crystal  symmetry  case  theory  result
Zr5Sn3N  P63/mcm  -  DFT-r2SCAN  mean linear thermal expansion coefficient at 300 K within the full quasi-harmonic approximation (r2SCAN) 10.0 ×10⁻⁶ K⁻¹; absolute ratio of negative- to positive-Grüneisen mode contributions to thermal expansion at 300 K, calculated with r²SCAN 0.00 %
CsSrP  P4/nmm  -  DFT-r2SCAN  ΔHf -0.9 eV/atom
Nb5GaSb2  I4/mcm  -  DFT-r2SCAN  mean atomic volume 18 Å^3/atom
Sc30Ge40N  Amm2  no spin  DFT-r2SCAN  ρ 5.30 g cm⁻³; cohesive energy 4.68 eV/atom; DOS at EF 0.304 per eV per atom
Ti3Re2Pt  P4/mmm  -  DFT-r2SCAN  ρ 12.97 g cm⁻³; formation energy with respect to competing phases -8 meV/atom; cohesive energy 6.45 eV/atom; DOS at EF 0.38 per eV per atom
CaCd4Te5  P3m1  -  r²SCAN+rVV10  ΔHf -0.7 eV/atom
Ba4SnS5  I4  -  r²SCAN+rVV10  mean atomic volume 31 Å^3/atom
PbZr15O32  P1  (111) surface plane  DFT-r2SCAN  specific surface energy 1.2 J/m2
MnFe14Si  Cmmm  (001) surface plane  DFT-r2SCAN  ΔE_H* (r2SCAN) -0.77 eV; r2SCAN Ead(CH3) 0.12 eV; r2SCAN adsorption energy of H relative to that of CH3 -0.89 eV
Pr3CBr5  P-1  -  r²SCAN+rVV10  ΔHf -1.8 eV/atom
Zr2FeSi2  C2/m  -  DFT-r2SCAN  ρ 6.00 g cm⁻³; formation energy with respect to competing phases 12 meV/atom; cohesive energy 5.88 eV/atom; DOS at EF 0.45 per eV per atom
LaIr2B2  Fddd  -  DFT-r2SCAN  ΔHf -0.8 eV/atom